| crystal | space group | system | experiment | functional | remark | result |
|---|---|---|---|---|---|---|
| Mg2OsH6 | Fm-3m | +1.5% isotropic strain within the (111) plane | - | r2SCAN | - | computed bandgap energy 3.73 eV |
| NaFe2F6 | P42/mnm | - | - | PBE+U | - | largest on-site spin moment 4.140 Bohr magnetons |
| NaCuCl2 | P4/mmm | - | - | PET-OMat-S (machine-learned potential) | - | min. optical phonon freq. at Γ (imag. as negative) -95.88 cm^-1 |
| NbW | I41/amd | - | - | PBEsol | doubtful: it includes the strain energy of another functional's geometry | ΔE relative to the Cmmm configuration 0.377 meV atom⁻¹ |
| GeSi7 | I-42m | - | - | GFN1-xTB (tight binding) | - | bulk modulus B 82 GPa |
| SrPbZrTiO6 | Pmm2 | -3% uniaxial strain along [001] | - | PBE | - | orientationally averaged effective hole mass (harmonic average) 0.597 m₀; total energy per atom referenced to zero strain 3.569 meV atom⁻¹; uniaxial stress (tension positive) -2.893 GPa |
| SnZrSe4 | I-4 | +1% isotropic strain within the (001) plane | - | r2SCAN | - | volume 33.2 Å^3/atom |
| Pb2MoO5 | C2/m | under uniaxial strain of +1% in the [010] direction | - | HSE06@PBE | - | computed minimum direct energy gap 4.290 eV |
| ordered Cs0.6K0.4Cl | P4/mmm | - | - | LDA | - | electron effective mass 0.62 m₀ |
| ScGaSe2Te | R3m | - | - | LDA | doubtful: the gap is so narrow that the bands may be crossed or inverted | computed minimum direct energy gap 1.178 eV |
| Cd6HgSeTe6 | Cm | - | - | MS2 | doubtful: it includes the strain energy of another functional's geometry | enthalpy of formation -0.38 eV atom⁻¹ |
| trigonal Te | - | at a pressure of 0.5 GPa | - | PBE+D3(BJ) | - | min. optical phonon freq. at Γ (imag. as negative) 80.83 cm^-1 |
| SrSnNb2O6 | P4/mmm | - | - | LDA | - | computed bandgap energy 0.00 eV |
| Zr3Ge3N8 | Imm2 | - | - | PBEsol | - | Voigt–Reuss–Hill shear modulus 66.83 GPa; polycrystalline Young's modulus (Hill) 178.7 GPa; isotropic Poisson ratio (VRH) 0.337; speed of sound (longitudinal, polycrystalline) 6.783 km s⁻¹; polycrystalline shear wave velocity 3.365 km s⁻¹ |
| YAlN2 | R-3m | - | - | PET-OMat-S (machine-learned potential) | - | elastic stiffness c44 94.45 GPa; isotropic Poisson ratio (VRH) 0.303; speed of sound (longitudinal, polycrystalline) 7.414 km s⁻¹; polycrystalline shear wave velocity 3.939 km s⁻¹; elastic Debye temperature θD 579.8 K |
| Al2S2Se | P-3m1 | - | - | LDA | doubtful: the gap is so narrow that the bands may be inverted | electron effective mass 0.21 m₀ |
| IrCo | R-3m | under uniaxial strain of -0.8% in the [11-20] direction | - | PBE | not the ground state | c-axis length 12.64 angstrom; volumetric mass density 16.21 g cm⁻³; mean distance to the closest neighbouring atom 2.605 angstrom; smallest first-neighbour distance of cobalt 2.605 angstrom; longest Co–neighbour distance in the first coordination sphere 2.663 angstrom; strain averaged over the two transverse directions 0.196 % |
| ordered NiSi0.25Ge0.75 | Pm | +1% isotropic strain within the (001) plane | - | PBE | - | volume 13.5 Å^3/atom |
| MnFe5Se6 | P-3m1 | -1.2% isotropic strain within the (0001) plane | - | LDA | doubtful | total energy per atom referenced to zero strain 2.977 meV atom⁻¹ |
| cubic SrTiO3 | - | under uniaxial strain of -1% in the [110] direction | unstrained SrTiO3 (cubic perovskite, Pm-3m): smallest direct gap 3.75 eV | LDA | - | computed minimum direct energy gap 2.115 eV |
| Mg2ZnO3 | P-3m1 | under uniaxial strain of -3% in the [0001] direction | - | PBE | - | computed minimum direct energy gap 3.193 eV |
| TlNa2AgO2 | I4mm | - | - | PBEsol | without LO-TO splitting | top zone-centre optical mode 533 cm^-1 |
| In7P6As | Imm2 | under uniaxial strain of -1.5% in the [001] direction | - | GFN1-xTB (tight binding) | - | volume 26.7 Å^3/atom |
| PbCdTe2 | P4/mmm | - | - | PBEsol | - | volume 30.2 Å^3/atom |